Calculated properties

ZnMgLi$_2$As$_2$ [P$\bar{4}$m2]
functional: HSE
remark: doubtful: it includes the strain energy of another functional's geometry
energy of mixing ΔE$_{mix}$ (reference states: LiMgAs and LiZnAs, both in space group F$\bar{4}$3m): 11.87 meV atom⁻¹